Q: What does rev-vdW-DF2 give for CH3 adsorbed on Al/Ni-terminated NiAl(110) precovered with 5.3 Al(CH3) per nm² (0.94 nm² cell)?
A: The nearest surface Al distance from adsorbate C is 2.03 Å and the intramolecular C–H bond length of the adsorbed species is 1.10 Å.

Q: What does rev-vdW-DF2 give for CH2CN adsorbed on Al/Cu-terminated η2-CuAl (001) (b < c < a axis convention)?
A: The nearest surface Al distance from adsorbate C is 2.16 Å, the nearest surface Al distance from adsorbate N is 1.96 Å, the intramolecular C–H bond length of the adsorbed species is 1.10 Å, the intramolecular C–C bond length of the adsorbed species is 1.39 Å and the intramolecular C–N bond length of the adsorbed species is 1.18 Å.

Task: estimate the rev-vdW-DF2 result for HCO on the (101) face of Al/Cu-terminated θ-CuAl2 (remark: the surface itself rearranges).
Answer: nearest surface Al distance from adsorbate C 2.00 Å, nearest surface Cu distance from adsorbate C 2.06 Å, nearest surface Al distance from adsorbate O 1.83 Å, intramolecular C–H bond length of the adsorbed species 1.10 Å and intramolecular C–O bond length of the adsorbed species 1.51 Å

Q: What does rev-vdW-DF2 give for cyclo-[C(CHC)CHCHCHCH] on Al-terminated Ni2Al3(10-11)?
A: The nearest surface Al distance from adsorbate C is 2.00 Å and the maximum C-C bond length within the adsorbate is 1.50 Å.